DFT results

one-shot HSE06 on r²SCAN+rVV10 orbitals and geometries predicts that a freestanding rutile-type TiO2 (P42/mnm) nanosheet with (100) faces and a thickness of 6 cation layers (unpassivated) (remark: not checked against measurements; the k-mesh can miss a band edge) has an average ionization potential of the two surfaces of 8.58 eV.